Simulation summary

- surface reaction CHCHCHCHCH(ads) + O(ads) → CHCHCHCHC(ads) + OH(ads) on Ir(111): harmonic transition-state theory on optB88-vdW//rev-vdW-DF2 (remark: the same calculation in rev-vdW-DF2 missed its lab check on barriers) log10 of the forward rate constant in s⁻¹ (200 °C, per site at unit coverages) -1.0, log10 of the forward rate constant in s⁻¹ (300 °C, per site at unit coverages) 1.5, log10 of the forward rate constant in s⁻¹ (400 °C, per site at unit coverages) 3.3, log10 of the backward rate constant in s⁻¹ (300 °C, per site at unit coverages) 1.7
- the reaction Ru(EtCp)* → Ru* + (EtCp)* on Ru(10-15): harmonic transition-state theory on RPBE//rev-vdW-DF2 log10 of the forward rate constant in s⁻¹ (200 °C) -0.2, log10 of the forward rate constant in s⁻¹ (300 °C) 2.1, log10 of the forward rate constant in s⁻¹ (400 °C) 3.7, log10 of the backward rate constant in s⁻¹ (300 °C, per site at unit coverages) 4.9